DFT results

1. Sc2AlO [P63/mmc]: DFT (r2SCAN) mass that the first step takes up as Mg 228.6 %
2. Lu2Zr2Cu2O [I4/mmm]: DFT (r2SCAN) mass that the first step takes up as Mg 2.4 %
3. CsC9 [P6/mmm]: DFT (r2SCAN) mass that the first step takes up as Mg 6.7 %
4. HoCoNi2Be2 [Cmmm]: DFT (r2SCAN) mass that the first step takes up as Mg 5.4 %
5. ScNbBC [Cmcm]: DFT (r2SCAN) mass that the first step takes up as Mg 56.7 %
6. Y3Ni2IrAl3 [P-62m]: DFT (r2SCAN) mass that the first step takes up as Mg 1.7 %
7. Ba4As2Br [I-42d]: r2SCAN+rVV10 mass that the first step takes up as Mg 3.1 %
8. NdMg3Pt2 [P6/mmm]: DFT (r2SCAN) mass that the first step takes up as Mg 4.0 %
9. Ho2RuPt [Fm-3m]: DFT (r2SCAN) mass that the first step takes up as Mg 1.9 %
10. Y5C2Te3 [P63/mmc]: r2SCAN+rVV10 mass that the first step takes up as Mg 5.7 %